GaIn3Se3Te [Cm]; PBE+D3(BJ); electron band mass 0.07 m_0